Calculated properties

We ran SCAN+rVV10 on the strontium tin lead oxide Sr8SnPbO12 (R-3) and found that its median optical transition energy is 8.564 eV. When C6H16Al2Cl4N2 (P-1) (-0.5% uniaxial strain along [010]) is calculated with rVV10, the energy relative to the unstrained structure is 0.055 meV atom⁻¹ and the applied uniaxial stress (σ > 0 for tension) is -0.090 GPa. When V11Fe (Immm) is calculated with DFT (PBEsol), the Θ_D (elastic) is 375.2 K. We ran MACE-MPA-0 (machine-learned potential) on Ni7Cu2 (P-62m) and found that its formation enthalpy is 0.07 eV per atom. We ran DFT (r2SCAN) on CuFeCoSnGe (Pmma) (spins up-down-up-down) (remark: doubtful) and found that its relative energy ΔE (FM start = 0) is 38.40 meV per Fe atom. We ran MACE-MPA-0 (machine-learned potential) on MnCoPd2Pt8 intermetallic (I4mm) and found that its elastic tensor component C44 is 80.65 GPa, its Poisson's ratio (Voigt–Reuss–Hill average) is 0.364, its longitudinal sound speed in the polycrystalline material is 4.230 km s⁻¹, its transverse sound velocity v_t of the polycrystalline aggregate is 1.956 km s⁻¹ and its Θ_D (elastic) is 264.9 K. When C2H9N11O8 (C2/c) (at 0.5 GPa) is calculated with rVV10 (remark: doubtful: two programs disagree under rVV10), the effective mass of electrons is 5.35 mₑ. When AgCu2MnSe4 (Aem2) is calculated with PBEsol+DMFT, the long-time d-shell moment in the paramagnet (maximum over sites) is 3.668 μ_B and the largest instantaneous d-shell moment m_inst is 3.864 μ_B. When C18H10F3NO6S4 (P-1) (at 1 GPa) is calculated with rVV10 (remark: without LO-TO splitting), the top zone-centre optical mode is 3143 cm^-1. We ran MACE-MPA-0 (machine-learned potential) on the lutetium zirconium tin oxide Lu4ZrSn3O14 (R-3m) and found that its bulk elastic modulus is 194 GPa. We ran DFT (PBEsol) on the strontium gallium phosphide SrGa2P2 (P6_3/mmc) (on the lattice of SrAl2P2) (remark: doubtful: the gap is so narrow that the bands may be crossed or inverted) and found that its computed direct band gap is 0.460 eV. We ran DFT (PBEsol) on double perovskite Ba2ScNbO6 and found that its computed direct band gap is 2.745 eV.